{"compound": "reaction Ru(acac)2(CO)* → Ru(acac)2* + CO* on Ru(10-15)", "system": "acac: acetylacetonate", "method": "r2SCAN+rVV10//rev-vdW-DF2", "remark": "this method puts whole depositions too far uphill", "reaction energy (each species adsorbed separately) [eV]": -0.56}
{"compound": "reaction Mo(N(CH3)2)4* → Mo(CH3NCH2)(N(CH3)2)3* + H* on Mo(321)", "method": "optB88-vdW//rev-vdW-DF2", "remark": "this method puts whole depositions too far uphill", "reaction energy (each species adsorbed separately) [eV]": -0.81}